DFT results

Formula, System, Functional, Remark, Initial-state Zn 1s core-level shift (CLS) from the mean Zn binding energy in the defect-free film [eV], Initial-state Zn 1s core-level shift (CLS) from the same atom's binding energy in the pristine structure [eV]
a-InGaZnO (In:Ga:Zn = 1:1:4), "Zn atom (bonded to 4 O; 3.71 Å from the defect) at an O vacancy holding one H (charge +1; as H on metal; the missing O was bonded to 4 Zn; nearest metals Zn at 2.1 Å, Zn at 2.3 Å, Zn at 2.4 Å, Zn at 2.6 Å and Zn at 3.3 Å)", DFT (r2SCAN), "not checked against measurements; a learned potential made the glass; includes a lasting rearrangement of the glass; without the cell's charged background, about 0.2 eV higher per unit of positive charge; with the core hole its sign may differ", 0.40, -0.13
amorphous InZnO_x (In/Zn = 1/3), "Zn atom (bonded to 4 O; 3.83 Å from the defect) at an O vacancy (charge +2; the missing O was bonded to 2 In and 1 Zn; nearest metals In at 2.3 Å, Zn at 2.3 Å, In at 2.7 Å, Zn at 2.8 Å and Zn at 2.9 Å)", DFT (r2SCAN), "not checked against measurements; a learned potential made the glass; without the cell's charged background, about 0.2 eV higher per unit of positive charge; with the core hole its sign may differ", 0.46, 0.00
low-density a-InGaZnO4 (ρ = 5.24 g/cm³), "Zn atom (bonded to 4 O; 3.07 Å from the defect) at an O vacancy (charge 0; the missing O was bonded to 2 Ga and 1 Zn; nearest metals Ga at 1.5 Å, Ga at 1.6 Å, Zn at 1.9 Å, Zn at 3.1 Å and Ga at 3.7 Å)", DFT (r2SCAN), not checked against measurements; a learned potential made the glass; with the core hole its sign may differ, 0.17, 0.38
amorphous In-Ga-Zn oxide (In:Ga:Zn = 1:1:2), "Zn atom (bonded to 4 O; 3.44 Å from the defect) at an O vacancy holding two H (charge 0; as two H on metals; the missing O was bonded to 3 In and 1 Zn; nearest metals In at 2.1 Å, Zn at 2.3 Å, In at 2.5 Å, In at 2.6 Å and Zn at 3.4 Å)", DFT (r2SCAN), not checked against measurements; a learned potential made the glass; includes a lasting rearrangement of the glass; with the core hole its sign may differ, 0.36, -0.43